Computed values

Crystal & Space group & System & Functional & Remark & Result \\
\hline
reaction NiCp(NO)* → Ni(cyclo[CCHCHCHCH])(NO)* + H* on Ni/Si-terminated NiSi(111) precovered with 4.3 I per nm² & - & A = 1.16 nm² & harmonic transition-state theory on RPBE//rev-vdW-DF2 & the barrier may be too high, as the path starts above the reactants' lowest state; the layer rearranges into a higher form than its reference, and a lower one may exist; may be too fast, as any rise to the separated fragments isn't counted & log10 of the probability of reaction per impinging gas molecule at 300 °C, provided the layer does not block it -24.3 \\
GeS$_{2}$ with an amorphous structure & - & one CO molecule, at the limiting aperture of a single model cell, centered 2.85 Å from the closest atom of the undeformed glass, with a nearest contact of 3.21 Å from diffusant C to network S & r²SCAN+rVV10 & not checked against measurements; a learned potential made the glass; the barrier is only a lower bound for its path & activation energy for permeation, from the gas phase to the top of the easiest path through the glass 0.71 eV; percolation barrier for diffusion through the glass, measured from the deepest site 1.00 eV; zero-point energy correction to the permeation barrier 0.03 eV \\
zircon (ZrSiO$_{4}$) & - & Al–P defect pair ($\mathrm{Al_{Si}}$–$\mathrm{P_{Si}}$), charge +1, spin 1/2, about Cs symmetry, nucleus: O with 1 Al at 1.81 Å and 2 Zr at 2.23 to 2.34 Å, with the most spin & DFT-HSE06 & - & p contribution to the site's PAW-sphere spin magnetisation 0.676 electrons \\
interstitial O near the a-Al$_{2}$O$_{3}$/a-In$_{3}$GaZn$_{2}$O$_{8}$ interface & - & charge-dependent bonding (0: 1 Al + 1 O, -2: 3 Al), 5.6 Å within a-Al$_{2}$O$_{3}$ from interface 1 & HISS & one site in one model; the same calculation in HSE06 missed its lab check & 0/-2 trap level above the valence band edge of amorphous In$_{3}$GaZn$_{2}$O$_{8}$ 2.58 eV \\
initially bare GaN(10-10), after replacing 2 N by 3 O at 3.0 places per nm² & - & reaction 2 N(surface) + 3/2 O2(g) → 3 O(surface) + N2(g), cell area 0.99 nm² & rev-vdW-DF2//r²SCAN+rVV10 & not checked against measurements & average ΔE of reaction over the coverage range from zero to the present coverage -8.44 eV \\
MoC (molybdenum monocarbide) & P$\bar{6}$m2 & $\mathrm{Be_{i}}$ diffusion & DFT-r2SCAN & not checked against measurements & migration barrier within the (001) plane 4.66 eV; upper-bound activation energy for migration in three dimensions 6.03 eV; highest saddle-point energy along the Be diffusion path relative to bulk Be 5.06 eV \\
m-hafnium oxide & - & La–S defect pair ($\mathrm{La_{Hf}}$–$\mathrm{S_{O}}$), ground-state structure at each charge state q & DFT-HSE06 & not checked against measurements & relaxation volume of the defect with charge -1, electron chemical potential at the VBM 16.5 Å^3; relaxation volume ΔV$_{rel}$ of the -1 charge state, Fermi energy at the conduction band edge 16.4 Å^3; slope of defect formation energy vs. (001) biaxial tensile strain, charge state -1, Fermi level at VBM -546 meV/%; ∂E$_{form}$/∂ε for [100] uniaxial loading with free lateral relaxation, tensile strain positive, charge -1, Fermi energy at the VBM -116 meV/% \\
hydroxyl-covered (0001) face of alpha-Al$_{2}$O$_{3}$ bearing 15.3 bridged OH groups per square nanometre & - & O atom (in a molecule with no bond to the surface; bonded to H and P; donating an H bond to O; one of 2 alike) of intact adsorbed BuPO3H2, adsorbate coverage of 0.73 per nm² & r²SCAN on r²SCAN+rVV10 geometries & - & net Bader charge of the oxygen atom in the ground state -1.50 e; final-state partial charge on O from Bader analysis, including the charge of the core hole -0.86 e; core-hole-induced increase in the adsorbate's Bader electron count (overestimates CT) 0.13; range of initial-state O 1s core-level shifts among like atoms (max − min) 0.06 eV \\
bare Si0.5Ge0.5(100), with buckled dimers (p(2×2)) & - & etch step CHF3(g) → CHF2 (on 1 Ge) + F (on 1 Si) (CHF3 breaking its C-F bond), 1.22 nm² cell & transition-state theory on r²SCAN+rVV10 & not checked against measurements; one random arrangement of the alloy & log10(r/s⁻¹) for barrier crossing per vacant site from the gas at 1 Torr and 25 °C -3.2; log10(r/s⁻¹) for barrier crossing per vacant site from the gas at 1 Torr and 250 °C -1.1; log10(r/s⁻¹) for barrier crossing per vacant site from the gas at 1 Torr and 600 °C 0.3; decadic logarithm of the barrier-crossing rate constant in s⁻¹ from the adsorbed state at 25 °C 3.3; decadic logarithm of the barrier-crossing rate constant in s⁻¹ from the adsorbed state at 250 °C 6.8; decadic logarithm of the barrier-crossing rate constant in s⁻¹ from the adsorbed state at 600 °C 8.8 \\
c-boron phosphide & - & F dopant on a P site ($\mathrm{F_{P}}$) & DFT-HSE06 & a charge may not be stable & maximum stable charge state, q$_{max}$ 2 e \\
a-Si$_{2}$N$_{2}$O (1.7 NH$_{2}$ nm⁻², 3.4 OH nm⁻², 3.4 NH nm⁻²) & - & etch step (*NH)2(*O)SiF + HCl(g) → (*NH)2SiClF + *OH (HCl breaking the Si-O back bond), starting coordination of the Si site: 1 F at 1.59 Å + 1 O at 1.64 Å + 2 N at 1.69, 1.71 Å, scissile bond 1.64 Å, A$_{cell}$ = 1.18 nm² & r²SCAN+rVV10 & its edge-sharing tetrahedra may be unusually reactive; one patch of a glass that a learned potential made; one site of one small amorphous model; the surface is metastable, as it has a lower form & zero-point term in the energy of reaction, referenced to the separated reactants 0.10 eV \\
adsorbate-free GaP(110) & - & reaction Mg (adatom) + Ga (top layer) → Mg (top layer) + Ga (adatom) (an adatom's exchange into the top layer), surface supercell of 1.25 nm² & r²SCAN+rVV10 & not checked against measurements & ΔE$_{rxn}$ 0.08 eV \\